Q: What does r²SCAN give for Ag1 Au2 Sn1 (Fm-3m)?
A: The Au 5d electron count per atom (filled states) is 9.7, the normalized first moment of the occupied Au 5d projected density of states about E_F is -4.64 eV, the Ag 4d electron count per atom (filled states) is 9.9, the normalized first moment of the occupied Ag 4d projected density of states about E_F is -4.69 eV, the Sn 5s electron count per atom (filled states) is 1.8 and the normalized first moment of the occupied Sn 5s projected density of states about E_F is -6.97 eV.

Q: What does r²SCAN give for Ga1 Mn2 Nb1 (P4/mmm)?
A: The Mn 3d electron count per atom (filled states) is 5.6, the normalized first moment of the occupied Mn 3d projected density of states about E_F is -3.03 eV, the Nb 4d electron count per atom (filled states) is 4.4, the normalized first moment of the occupied Nb 4d projected density of states about E_F is -2.58 eV, the Ga 4s electron count per atom (filled states) is 1.3 and the normalized first moment of the occupied Ga 4s projected density of states about E_F is -7.32 eV.

Q: What does r²SCAN give for In21 Pd10 Pr4 (C2/m)?
A: The Pr 5d electron count per atom (filled states) is 2.3, the normalized first moment of the occupied Pr 5d projected density of states about E_F is -2.30 eV, the Pd 4d electron count per atom (filled states) is 9.3, the normalized first moment of the occupied Pd 4d projected density of states about E_F is -3.34 eV, the In 5s electron count per atom (filled states) is 1.1 and the normalized first moment of the occupied In 5s projected density of states about E_F is -5.79 eV.

Q: What does r2SCAN+rVV10 give for C14H14O2Se (P-1)?
A: The C 2p electron count per atom (filled states) is 2.8, the mean energy of the filled carbon 2p states measured from the valence band edge is -5.04 eV, the H 1s electron count per atom (filled states) is 0.7, the mean energy of the filled hydrogen 1s states measured from the valence band edge is -5.76 eV, the O 2p electron count per atom (filled states) is 4.6 and the mean energy of the filled oxygen 2p states measured from the valence band edge is -4.24 eV.

Task: estimate the r²SCAN result for Au1 Ga1 Sn3 (C2/c).
Answer: Au 5d electron count per atom (filled states) 9.5, normalized first moment of the occupied Au 5d projected density of states about E_F -5.37 eV, Ga 4s electron count per atom (filled states) 1.3, normalized first moment of the occupied Ga 4s projected density of states about E_F -5.96 eV, Ga 4p electron count per atom (filled states) 2.0 and normalized first moment of the occupied Ga 4p projected density of states about E_F -4.07 eV

Task: estimate the r2SCAN+U+rVV10 result for MnCl2·4H2O (P21/c).
Answer: Mn 3d electron count per atom (filled states) 5.2, mean energy of the filled manganese 3d states measured from the valence band edge -1.95 eV, O 2p electron count per atom (filled states) 5.0, mean energy of the filled oxygen 2p states measured from the valence band edge -5.16 eV, H 1s electron count per atom (filled states) 0.4 and mean energy of the filled hydrogen 1s states measured from the valence band edge -7.88 eV

Q: What does r2SCAN+rVV10 give for C14H16Cl2N4O4 (C2/c)?
A: The N 2p electron count per atom (filled states) is 3.5, the mean energy of the filled nitrogen 2p states measured from the valence band edge is -6.10 eV, the Cl 3p electron count per atom (filled states) is 5.7 and the mean energy of the filled chlorine 3p states measured from the valence band edge is -0.64 eV.

Q: What does r²SCAN give for Fe2 Ni1 Ta1 (P4/mmm)?
A: The Ta 5d electron count per atom (filled states) is 4.1, the normalized first moment of the occupied Ta 5d projected density of states about E_F is -3.28 eV, the Fe 3d electron count per atom (filled states) is 6.8, the normalized first moment of the occupied Fe 3d projected density of states about E_F is -2.40 eV, the Ni 3d electron count per atom (filled states) is 8.8 and the normalized first moment of the occupied Ni 3d projected density of states about E_F is -2.41 eV.

Q: What does r2SCAN+U give for Co1 Fe1 Mn1 O12 P3 (Pm)?
A: The Co 3d electron count per atom (filled states) is 6.8, the mean energy of the filled cobalt 3d states measured from the valence band edge is -5.26 eV, the Mn 3d electron count per atom (filled states) is 4.9, the mean energy of the filled manganese 3d states measured from the valence band edge is -3.55 eV, the Fe 3d electron count per atom (filled states) is 5.6 and the mean energy of the filled iron 3d states measured from the valence band edge is -6.15 eV.

Q: What does r²SCAN give for CoRh6Ga (C2/m)?
A: The Ga 4p electron count per atom (filled states) is 2.2 and the normalized first moment of the occupied Ga 4p projected density of states about E_F is -4.14 eV.

Q: What does r²SCAN give for La1 N2 Pa1 Te1 (I4mm)?
A: The Te 5p electron count per atom (filled states) is 4.5 and the mean energy of the filled tellurium 5p states measured from the valence band edge is -1.77 eV.

Q: What does r2SCAN+rVV10 give for MgGa2Br8 (C2/c)?
A: The Ga 4s electron count per atom (filled states) is 1.0, the mean energy of the filled gallium 4s states measured from the valence band edge is -7.08 eV, the Ga 4p electron count per atom (filled states) is 1.6, the Br 4p electron count per atom (filled states) is 5.4 and the mean energy of the filled bromine 4p states measured from the valence band edge is -1.51 eV.